When Zr2Gd2O7 pyrochlore is calculated with HSE06, the average volume per atom is 13.4 Å³ per atom. When vacancy-ordered double perovskite Rb2SnBr6 (Fm-3m) is calculated with derived from HSE06, and from the study of doping limits (r2SCAN, against HSE06's band edges), the energy difference between the n-type and p-type doping limits is 2.51 eV. When OsZr8Hf7O32 (P1) is calculated with HSE06, the calculated electronic band gap is 2.12 eV. When Al3O3N (R-3m) is calculated with r2SCAN, the electronic contribution to the dielectric constant from r2SCAN is 3.38. We ran r2SCAN on ZnHf24Ge15 (Imm2) and found that its average volume per atom is 18.7 Å³ per atom. We ran LDA on the (10-17) facet of ilmenite-type NbNaO3 (R-3) and found that its surface energy is 0.62 J/m^2. When the (211) facet of σ-AlNb2 is calculated with r2SCAN, the surface energy is 2.47 J/m^2. We ran the study of adsorption in the RPA (on RPBE's orbitals and structures) on the (001) facet of CuHf2Si2 (C2/m) and found that its energy of on-top CO relative to the most favourable alternative site in the random-phase approximation is -0.36 eV. When the (101) surface of LuAgS2 (I41/amd) is calculated with r2SCAN+rVV10, the surface energy is 0.64 J/m^2. When Ti5Sn3 (P63/mcm) is calculated with r2SCAN, the enthalpy of formation is -0.39 eV atom⁻¹. We ran RPBE on TcNb3 (P4/mmm) (remark: −1.99 eV on another face) and found that its RPBE ΔE_ads(*N) is -2.37 eV. We ran r2SCANh on MoLa2LiO6 (P21/c) and found that its calculated lowest direct bandgap is 1.26 eV, its ρ_calc is 6.35 g cm⁻³ and its energy above the convex hull of competing phases is 13 meV atom⁻¹.